Q: What does r²SCAN+rVV10 give for C10H15Cl2CrO in P-1?
A: The energy separation to the next valence band of the same spin is 0.00 eV and the energy offset to the valence-band maximum of the other spin channel is 0.34 eV.